Formula & Symmetry & Case & Functional & Remark & Defect formation energy [eV] \\
\hline
MoN & P6_3/mmc, #194 & neutral missing nitrogen atom, 32-atom cell, Mo-rich growth conditions & PET-OMat-S (machine-learned potential) & - & 0.25 \\
V2H & I4_1/amd, #141 & neutral nitrogen interstitial, 24-atom cell, H-rich growth conditions & vdW-DF-cx & doubtful: it includes the strain energy of another functional's geometry & -3.41 \\
Al3PAs2 & P3m1 & neutral Al vacancy (next to 3 As and 1 P), 24-atom cell, from the pure elements & PET-OMat-S (machine-learned potential) & - & 4.05 \\
CaHfNi2C2 & P-4m2, #115 & neutral nickel on the carbon site, 24 atoms per supercell, pure elements as reference & SevenNet-l3i5 (machine-learned potential) & - & 2.60 \\
Zr2TiPtSi4 & Pm, #6 & neutral missing zirconium atom (14-fold site), 32 atoms per supercell, pure elements as reference & PBEsol & doubtful: it includes the strain energy of another functional's geometry & 3.51 \\
AlN & - & neutral missing aluminum atom, 36-atom cell, N-rich growth conditions & LDA & doubtful: it includes the strain energy of another functional's geometry & 6.31 \\
NbMoN2 & P-6m2, #187 & neutral missing niobium atom, 48 atoms per supercell, pure elements as reference & PBEsol & - & 0.69 \\
GeSi3O8 & Cmmm & neutral O vacancy (site 3 of 3), 48-atom cell, from the pure elements & LDA & doubtful: it includes the strain energy of another functional's geometry & 6.91 \\
C4Si & R-3m, #166 & neutral carbon on the silicon site, 70-atom cell, C-rich growth conditions & PBEsol & - & 1.70 \\
SnSb2Te4 & R-3m & neutral Sn vacancy, 28-atom cell, from the pure elements & MACE-MPA-0 (machine-learned potential) & doubtful: it includes the strain energy of another functional's geometry & 0.58 \\
Al3BAs4 & R3m, #160 & neutral missing aluminum atom (site 3 of 3), 32 atoms per supercell, pure elements as reference & rSCAN & doubtful: it includes the strain energy of another functional's geometry & 3.88 \\
NbWS3Se & P3m1, #156 & neutral niobium on the selenium site, (0001) biaxial strain ε = +2%, 24-atom cell, relative to the pure elements & LDA & doubtful: it includes the strain energy of another functional's geometry & 2.74 \\
Ga2SeS & - & neutral missing selenium atom in a sheet, 48 atoms per supercell, pure elements as reference & MACE-MPA-0 (machine-learned potential) & - & 2.13 \\
TaNb3AsP3 & Cm, #8 & neutral phosphorus on the niobium site (site 1 of 3), 24 atoms per supercell, pure elements as reference & optB88-vdW & doubtful: it includes the strain energy of another functional's geometry & 3.98 \\
In3AlGa2N6 & P31m & neutral Ga-on-In antisite, 36-atom cell, from the pure elements & LDA & - & -1.44 \\
TiNiSi4 & R-3m, #166 & neutral missing titanium atom, 24 atoms per supercell, pure elements as reference & PBEsol & - & 2.70 \\